Simulation summary

According to rev-vdW-DF2//r²SCAN+rVV10, the reaction Al* + In(CH3)3(g) → [1 In in Al's place]* + Al(CH3)3(g) at a top Al atom (originally bonded to 3 O) on bare α-Al2O3(0001) (1.37 nm² cell) (remark: not checked against measurements) has a reaction energy ΔE of the surface conversion of 3.16 eV. At the RPBE//r²SCAN+rVV10 level, the reaction Sn* + SiBr4(g) → [1 Si in Sn's place]* + SnBr4(g) at a top Sn atom (originally bonded to 5 O) on clean SnO$_{2}$(110) (rutile) (1.29 nm² surface cell) (remark: not checked against measurements; sensitive to the slab's thickness) shows a reaction energy ΔE of the surface conversion of -1.92 eV. According to HSE06-D3(BJ)//r²SCAN+rVV10, the reaction Co* + ZrCl4(g) → [1 Zr in Co's place, with 2 Cl adsorbed]* + CoCl2(g) at a top Co atom (originally bonded to 5 O) on clean CoO(100) surface (1.42 nm² surface cell) (remark: not checked against measurements) has a reaction energy ΔE of the surface conversion of -1.97 eV. At the r²SCAN+rVV10 level, the reaction La* + NbCl5(g) → [1 Nb in La's place, with 2 Cl adsorbed]* + LaCl3(g) at a top La atom (originally bonded to 6 O) on clean hexagonal La$_{2}$O$_{3}$(0001) surface (1.20 nm² surface cell) (remark: not checked against measurements) shows a reaction energy ΔE of the surface conversion of -3.26 eV. At the r²SCAN+rVV10 level, the reaction Zr* + 2 B(CH3)3(g) → [2 B in Zr's place, with 2 CH3 adsorbed]* + Zr(CH3)4(g) at a top Zr atom (originally bonded to 6 O) on clean m-ZrO$_{2}$($\bar{1}$11) (1.33 nm² surface cell) (remark: not checked against measurements) shows a reaction energy ΔE of the surface conversion of 3.59 eV. According to rev-vdW-DF2//r²SCAN+rVV10, the reaction Ge* + TiCl4(g) → [1 Ti in Ge's place]* + GeCl4(g) at a top Ge atom (originally bonded to 5 O) on clean GeO$_{2}$(110) (rutile) (1.43 nm² surface cell) (remark: not checked against measurements; sensitive to the slab's thickness) has a reaction energy ΔE of the surface conversion of -0.51 eV.